{"formula": "KSeO₄", "sg": "P1̄, triclinic", "xc": "PBE0", "volume [Å^3/atom]": 18.2}